amorphous Ga-Zn oxide (Ga:Zn = 1:1), Zn atom (bonded to 6 O; 3.82 Å from the defect) at an O vacancy holding one H (charge +1; as H on metal; the missing O was bonded to 2 Ga and 2 Zn; nearest metals Ga at 1.8 Å, Ga at 2.1 Å, Zn at 2.4 Å, Zn at 2.4 Å and Zn at 3.5 Å) by r2SCAN meta-GGA (remark: such values missed their lab check; a learned potential made the glass) => nuclear quadrupole coupling constant C_Q of ⁶⁷Zn 15.0 MHz, η_Q 0.64
amorphous gallium-zinc oxide (1:5 Ga:Zn), Zn atom (bonded to 4 O; 2.89 Å from the defect) at interstitial H (charge -1; as H on metal; nearest metals Zn at 1.8 Å, Zn at 1.8 Å, Zn at 2.6 Å, Zn at 2.8 Å and Zn at 2.8 Å) by LAK on r2SCAN geometries (remark: such values missed their lab check; a learned potential made the glass; usually not the lowest form at this charge) => nuclear quadrupole coupling constant C_Q of ⁶⁷Zn 19.5 MHz
non-crystalline In–Ga–Zn oxide with [In]:[Ga]:[Zn] = 2:1:2, Zn atom (with a share of the trapped electrons; neighbours O at 1.95, 2.00 and 2.24 Å; nearest metal In at 2.56 Å; 4.37 Å from the defect) at interstitial H (charge -1; as a hydroxyl; nearest metals Zn at 2.4 Å, Zn at 2.5 Å, In at 2.7 Å, In at 2.9 Å and In at 3.0 Å) by r2SCAN meta-GGA (remark: such values missed their lab check; a learned potential made the glass; it may ionize in a larger cell; metals trap two of the electrons, and in HSE06 such forms are almost never as stable as charge +1; includes a lasting rearrangement of the glass) => nuclear quadrupole coupling constant C_Q of ⁶⁷Zn 21.2 MHz, η_Q 0.09
amorphous indium-zinc oxide (2:1 In:Zn), Zn atom (bonded to 4 O at 1.97 to 2.12 Å), sample 8, generated by quenching, no defect introduced by r2SCAN meta-GGA (remark: such values missed their lab check; a learned potential made the glass) => nuclear quadrupole coupling constant C_Q of ⁶⁷Zn 10.4 MHz, η_Q 0.39
non-crystalline In–Ga–Zn oxide with [In]:[Ga]:[Zn] = 1:1:2, Zn atom (neighbours O at 1.94, 1.97 and 2.06 Å; H at 1.85 Å; nearest metal In at 2.97 Å; 1.85 Å from the defect) at an O vacancy holding one H (charge -1; as H on metal; the missing O was bonded to 2 In and 2 Zn; nearest metals Zn at 1.7 Å, Zn at 2.0 Å, In at 2.1 Å, In at 2.1 Å and In at 3.1 Å) by LAK on r2SCAN geometries (remark: such values missed their lab check; a learned potential made the glass; it may ionize in a larger cell; metals trap two of the electrons, and in HSE06 such forms are almost never as stable as charge +1) => nuclear quadrupole coupling constant C_Q of ⁶⁷Zn -26.8 MHz, η_Q 0.67
amorphous In-Zn oxide (In:Zn = 1:3), Zn atom (bonded to 4 O; 3.25 Å from the defect) at an O vacancy holding one H (charge -1; as H on metal; the missing O was bonded to 1 In and 3 Zn; nearest metals In at 1.5 Å, Zn at 1.8 Å, Zn at 1.9 Å, Zn at 2.2 Å and In at 3.3 Å) by LAK on r2SCAN geometries (remark: such values missed their lab check; a learned potential made the glass; it may ionize in a larger cell; metals trap two of the electrons, and in HSE06 such forms are almost never as stable as charge +1; the sign means little, as η is near 1) => nuclear quadrupole coupling constant C_Q of ⁶⁷Zn -22.0 MHz
amorphous gallium-zinc oxide (1:2 Ga:Zn), Zn atom (neighbours O at 1.96, 2.01 and 2.05 Å; H at 1.70 Å; nearest metal Zn at 2.90 Å; 1.7 Å from the defect) at an O vacancy holding two H (charge 0; as two H on metals; the missing O was bonded to 4 Zn; nearest metals Zn at 1.6 Å, Zn at 1.8 Å, Zn at 2.3 Å, Zn at 2.6 Å and Zn at 3.4 Å) by HSE06 on r2SCAN geometries (remark: such values missed their lab check; a learned potential made the glass) => nuclear quadrupole coupling constant C_Q of ⁶⁷Zn 16.3 MHz, η_Q 0.62
amorphous In-Ga-Zn oxide (In:Ga:Zn = 5:1:6), Zn atom (bonded to 4 O; 3.55 Å from the defect) at interstitial H (charge -1; as H on metal; nearest metals Zn at 1.7 Å, In at 1.9 Å, Zn at 2.2 Å, Zn at 3.3 Å and In at 3.5 Å) by HSE06 on r2SCAN geometries (remark: such values missed their lab check; a learned potential made the glass; usually not the lowest form at this charge) => nuclear quadrupole coupling constant C_Q of ⁶⁷Zn -19.9 MHz
amorphous In-Zn oxide (In:Zn = 1:5), Zn atom (bonded to 5 O; 3.14 Å from the defect) at interstitial H (charge -1; as H on metal; nearest metals In at 1.8 Å, Zn at 2.7 Å, In at 2.8 Å, Zn at 2.9 Å and Zn at 2.9 Å) by LAK on r2SCAN geometries (remark: such values missed their lab check; a learned potential made the glass; usually not the lowest form at this charge; includes a lasting rearrangement of the glass) => nuclear quadrupole coupling constant C_Q of ⁶⁷Zn 15.2 MHz
amorphous gallium-zinc oxide (2:1 Ga:Zn), Zn atom (bonded to 4 O; 3.28 Å from the defect) at an O vacancy holding two H (charge +2; as one H on metal and a hydroxyl; the missing O was bonded to 2 Ga and 2 Zn; nearest metals Ga at 1.9 Å, Zn at 1.9 Å, Ga at 2.4 Å, Zn at 2.5 Å and Zn at 3.3 Å) by HSE06 on r2SCAN geometries (remark: such values missed their lab check; a learned potential made the glass; the sign means little, as η is near 1) => nuclear quadrupole coupling constant C_Q of ⁶⁷Zn -17.0 MHz
non-crystalline In–Ga–Zn oxide with [In]:[Ga]:[Zn] = 2:1:3, Zn atom (bonded to 4 O; 3.79 Å from the defect) at an O vacancy with one H 2.2 Å away (charge -1; as H on metal; the missing O was bonded to 1 Ga and 2 Zn; the metals nearest to the vacant site are In at 1.6 Å, In at 1.8 Å, Ga at 2.5 Å, Zn at 2.6 Å and Zn at 3.2 Å) by LAK on r2SCAN geometries (remark: such values missed their lab check; a learned potential made the glass; the structure isn't a minimum in HSE06; metals trap two of the electrons, and in HSE06 such forms are almost never as stable as charge +1; includes a lasting rearrangement of the glass) => nuclear quadrupole coupling constant C_Q of ⁶⁷Zn 28.1 MHz
amorphous In-Zn oxide (In:Zn = 1:2), Zn atom (bonded to 4 O and 1 H; to 4 O without the defect; 2.13 Å from the defect) at an O vacancy holding one H (charge +1; as H on metal; the missing O was bonded to 2 In and 2 Zn; nearest metals Zn at 2.0 Å, In at 2.1 Å, Zn at 2.1 Å, In at 2.5 Å and Zn at 2.9 Å) by r2SCAN meta-GGA (remark: such values missed their lab check; a learned potential made the glass) => nuclear quadrupole coupling constant C_Q of ⁶⁷Zn 31.2 MHz, η_Q 0.30
non-crystalline In–Ga–Zn oxide with [In]:[Ga]:[Zn] = 1:3:6, Zn atom (bonded to 5 O at 2.01 to 2.19 Å), sample 5, generated by quenching, no defect introduced by r2SCAN meta-GGA (remark: such values missed their lab check; a learned potential made the glass) => nuclear quadrupole coupling constant C_Q of ⁶⁷Zn 12.8 MHz, η_Q 0.81
non-crystalline In–Ga–Zn oxide with [In]:[Ga]:[Zn] = 1:1:4, Zn atom (bonded to 4 O; 2.39 Å from the defect) at interstitial H (charge -1; as a hydroxyl; nearest metals Zn at 2.4 Å, Ga at 2.6 Å, Zn at 2.6 Å, Ga at 2.7 Å and Zn at 2.8 Å) by HSE06 on r2SCAN geometries (remark: such values missed their lab check; a learned potential made the glass; the structure isn't a minimum in HSE06; it may ionize in a larger cell; metals trap two of the electrons, and in HSE06 such forms are almost never as stable as charge +1; includes a lasting rearrangement of the glass) => nuclear quadrupole coupling constant C_Q of ⁶⁷Zn 15.8 MHz
non-crystalline In–Ga–Zn oxide with [In]:[Ga]:[Zn] = 3:1:2, Zn atom (bonded to 4 O; 3.98 Å from the defect) at interstitial H (charge -1; as a hydroxyl; nearest metals Zn at 2.6 Å, In at 2.8 Å, Ga at 2.8 Å, In at 2.8 Å and Zn at 2.9 Å) by LAK on r2SCAN geometries (remark: such values missed their lab check; a learned potential made the glass; it may ionize in a larger cell; metals trap two of the electrons, and in HSE06 such forms are almost never as stable as charge +1) => nuclear quadrupole coupling constant C_Q of ⁶⁷Zn 19.9 MHz
non-crystalline In–Ga–Zn oxide with [In]:[Ga]:[Zn] = 5:1:3, Zn atom (bonded to 5 O; 3.49 Å from the defect) at an O vacancy (charge 0; the missing O was bonded to 2 In and 2 Zn; nearest metals Zn at 1.5 Å, In at 1.9 Å, In at 2.0 Å, Zn at 2.9 Å and Zn at 3.5 Å) by r2SCAN meta-GGA (remark: such values missed their lab check; a learned potential made the glass; the structure isn't a minimum in HSE06) => nuclear quadrupole coupling constant C_Q of ⁶⁷Zn 18.3 MHz, η_Q 0.53
amorphous InGaZnO4 of low density (4.75 g/cm³), Zn atom (bonded to 3 O; to 5 O without the defect; 2.56 Å from the defect) at an O vacancy holding two H (charge 0; as two H on metals; the missing O was bonded to 2 In, 1 Ga and 1 Zn; nearest metals In at 2.0 Å, Ga at 2.3 Å, Zn at 2.6 Å, In at 2.6 Å and Zn at 3.5 Å) by HSE06 on r2SCAN geometries (remark: such values missed their lab check; a learned potential made the glass; includes a lasting rearrangement of the glass) => nuclear quadrupole coupling constant C_Q of ⁶⁷Zn -46.7 MHz
amorphous gallium-zinc oxide (5:1 Ga:Zn), Zn atom (bonded to 4 O; to 5 O without the defect; 3.13 Å from the defect) at an O vacancy holding one H (charge +1; as H on metal; the missing O was bonded to 3 Ga; nearest metals Ga at 1.8 Å, Ga at 2.3 Å, Ga at 3.1 Å, Zn at 3.1 Å and Ga at 3.5 Å) by r2SCAN meta-GGA (remark: such values missed their lab check; a learned potential made the glass) => nuclear quadrupole coupling constant C_Q of ⁶⁷Zn 27.1 MHz, η_Q 0.85
non-crystalline In–Ga–Zn oxide with [In]:[Ga]:[Zn] = 1:2:1, Zn atom (bonded to 4 O; 3.81 Å from the defect) at an O vacancy (charge 0; the missing O was bonded to 1 In and 2 Ga; nearest metals Ga at 1.5 Å, Ga at 1.8 Å, In at 2.9 Å, In at 2.9 Å and Zn at 3.2 Å) by LAK on r2SCAN geometries (remark: such values missed their lab check; a learned potential made the glass) => nuclear quadrupole coupling constant C_Q of ⁶⁷Zn -15.8 MHz